{"formula": "SrScNpO6", "sg": "P-31c", "xc": "r2SCAN", "ΔHf [eV atom⁻¹]": -3.2}
{"formula": "LiBiIn4S8", "sg": "R3m", "xc": "r2SCAN", "ΔHf [eV atom⁻¹]": -0.8}
{"formula": "ordered ScAs0.75P0.25", "sg": "Cmmm, orthorhombic", "xc": "r2SCAN", "ΔHf [eV atom⁻¹]": -1.6}
{"formula": "Ba3AgIn2", "sg": "Cmmm, orthorhombic", "xc": "r2SCAN", "ΔHf [eV atom⁻¹]": -0.4}
{"formula": "La3Ni2Sn4", "sg": "C2/m, monoclinic", "xc": "r2SCAN", "ΔHf [eV atom⁻¹]": -0.7}
{"formula": "Na4Ac3PuS8", "sg": "R-3m, rhombohedral", "xc": "r2SCAN+rVV10", "ΔHf [eV atom⁻¹]": -2.0}
{"formula": "TiGe", "sg": "Pnma, orthorhombic", "xc": "r2SCAN", "ΔHf [eV atom⁻¹]": -0.6}
{"formula": "Cu3PS4", "sg": "P-43m, cubic", "xc": "r2SCAN", "ΔHf [eV atom⁻¹]": -0.3}
{"formula": "Li3Y3NpTe8", "sg": "R-3m", "xc": "r2SCAN+rVV10", "ΔHf [eV atom⁻¹]": -1.4}
{"formula": "SrNiRu2O8", "sg": "C2/m, monoclinic", "xc": "r2SCAN+U", "ΔHf [eV atom⁻¹]": -1.4}
{"formula": "ThSi", "sg": "Pnma, orthorhombic", "measured": "formation enthalpy -0.6633 eV/atom (orthorhombic, 298 K)", "xc": "r2SCAN", "ΔHf [eV atom⁻¹]": -0.7}
{"formula": "CsBaPSe4", "sg": "P21/m, monoclinic", "xc": "r2SCAN+rVV10", "ΔHf [eV atom⁻¹]": -1.3}
{"formula": "OsO2Br2", "sg": "I4/mmm, tetragonal", "xc": "r2SCAN+rVV10", "ΔHf [eV atom⁻¹]": -0.7}
{"formula": "ordered Cs1.5K0.5CuP", "sg": "Pm, monoclinic", "xc": "r2SCAN+rVV10", "ΔHf [eV atom⁻¹]": -0.4}
{"formula": "Y6Zn5", "sg": "Immm", "xc": "r2SCAN", "ΔHf [eV atom⁻¹]": -0.3}
{"formula": "TaMoCo6", "sg": "Pmm2, orthorhombic", "xc": "r2SCAN", "ΔHf [eV atom⁻¹]": 0.0}
{"formula": "Hg3GaAsSCl4", "sg": "P63mc, hexagonal", "xc": "r2SCAN+rVV10", "ΔHf [eV atom⁻¹]": -0.8}
{"formula": "Cs2CoVS4", "sg": "Fddd", "xc": "r2SCAN+rVV10", "ΔHf [eV atom⁻¹]": -1.3}
{"formula": "TaVMn2", "sg": "P4/mmm, tetragonal", "xc": "r2SCAN", "ΔHf [eV atom⁻¹]": -0.1}
{"formula": "Rb3PuF6", "sg": "C2, monoclinic", "xc": "r2SCAN", "ΔHf [eV atom⁻¹]": -3.4}
{"formula": "La3Ru2Ge4", "sg": "C2/m, monoclinic", "xc": "r2SCAN", "ΔHf [eV atom⁻¹]": -0.8}
{"formula": "Fe(SO4)2", "sg": "R3", "xc": "r2SCAN+U", "ΔHf [eV atom⁻¹]": -1.4}
{"formula": "Co4RhGa5", "sg": "P4/mmm, tetragonal", "xc": "r2SCAN", "ΔHf [eV atom⁻¹]": -0.3}
{"formula": "CsK2FeCl5", "sg": "I4/mcm", "xc": "r2SCAN+U+rVV10", "ΔHf [eV atom⁻¹]": -1.9}